Computed values

Cu (Fm-3m), manganese as a solute on the (111) face, referenced to manganese replacing a surface-layer copper atom in the middle of the terrace, one solute per 7.6 Å of step, on unreconstructed vicinal (332) with terraces of width 11.7 Å and close-packed B steps exposing triangular microfacets / GGA-PBEsol (remark: not checked against measurements) / site energy (in place of a step-edge Cu atom): 0.04 eV / site energy (in place of a top-layer Cu atom at the step's foot): -0.02 eV / site energy (attached to the step as an adatom, with the extra Cu atom at the bulk's energy): 0.44 eV / site energy (as an adatom on the terrace, with the extra Cu atom at the bulk's energy): 1.10 eV
SiC (P63mc), H interstitial at a 3SSF(5,3) on (0001), 4H polytype, Zhdanov notation read toward the Si face, charge state +1, relative to its most stable bulk site on the lower-energy side of the polar fault / HSE06 on r2SCAN geometries (VASP) (remark: not checked against measurements; a relaxation didn't converge; uncertain by about 0.01 eV from the potential step across the fault) / site energy (2.2 Å from the fault's middle towards the anion face, beside 1 C): 0.142 eV / site energy (4.7 Å from the fault's middle towards the anion face, beside 1 C): 0.075 eV
Ge (Fd-3m), He interstitial at the (111) coherent twin boundary, charge state 0, relative to its most stable bulk site / HSE06 on r2SCAN geometries (VASP) (remark: not checked against measurements) / site energy (0.0 Å from the fault's middle, beside 6 Ge): -0.274 eV
InP (F-43m), Sn_P at the (111) CTB, rotation twin, q = -1, ΔE = E(defect at twin) − E(defect in bulk on the polar fault's lower-energy side) / PBEsol on rescaled r2SCAN geometries (VASP) (remark: not checked against measurements; uncertain by about 0.005 eV from the potential step across the fault) / site energy (1.3 Å from the fault's middle towards the cation face, in hexagonal stacking): 0.011 eV / site energy (2.1 Å from the fault's middle towards the anion face, in cubic stacking): 0.006 eV
GaP (F-43m), Ga-site C at the (111) ISF, q = +1, with respect to the same defect in the bulk on the polar fault's low-energy side / r2SCAN (VASP) (remark: not checked against measurements; uncertain by about 0.005 eV from the potential step across the fault) / site energy (0.4 Å from the fault's middle towards the cation face, in hexagonal stacking): 0.023 eV / site energy (2.8 Å from the fault's middle towards the anion face, in hexagonal stacking): 0.077 eV / site energy (3.6 Å from the fault's middle towards the cation face, in cubic stacking): -0.027 eV / site energy (5.9 Å from the fault's middle towards the anion face, in cubic stacking): 0.023 eV / site energy (9.9 Å from the fault's middle towards the cation face, in cubic stacking): 0.004 eV
GaAs (F-43m), tellurium at a substitutional arsenic site at the extrinsic stacking fault on the (111) plane, q = +1, with respect to the same defect in the bulk on the polar fault's low-energy side / r2SCAN (VASP) (remark: not checked against measurements; uncertain by about 0.005 eV from the potential step across the fault) / site energy (1.2 Å from the fault's middle towards the cation face, in cubic stacking): -0.015 eV / site energy (2.0 Å from the fault's middle towards the anion face, in hexagonal stacking): -0.035 eV / site energy (4.5 Å from the fault's middle towards the cation face, in hexagonal stacking): -0.035 eV / site energy (5.3 Å from the fault's middle towards the anion face, in cubic stacking): -0.012 eV / site energy (8.6 Å from the fault's middle towards the anion face, in cubic stacking): 0.003 eV
C (Fd-3m), C-site S at the (111) ISF, charge q = 0, vs. the same site in the bulk crystal / PBEsol on rescaled r2SCAN geometries (VASP) (remark: not checked against measurements; a lower structure may be missing) / site energy (0.3 Å from the fault's middle, in hexagonal stacking): -0.473 eV / site energy (1.8 Å from the fault's middle, in hexagonal stacking): -0.348 eV
AlP (F-43m), Al-site Ca at the (111) ISF, q = -1, with respect to the same defect in the bulk on the polar fault's low-energy side / PBEsol on rescaled r2SCAN geometries (VASP) (remark: not checked against measurements; uncertain by about 0.005 eV from the potential step across the fault) / site energy (0.4 Å from the fault's middle towards the cation face, in hexagonal stacking): -0.116 eV / site energy (2.8 Å from the fault's middle towards the anion face, in hexagonal stacking): -0.035 eV